DFT results

Q: What does HISS give for Al2Ga3P2Sb3 (R3m) (+1% biaxial strain in the (0001) plane)?
A: The calculated band gap is 1.20 eV.

Task: estimate the DFT-HSE06 result for Ga3B2As4Sb (R3m) (remark: doubtful: it includes the strain energy of another functional's geometry).
Answer: heat of formation 0.00 eV atom⁻¹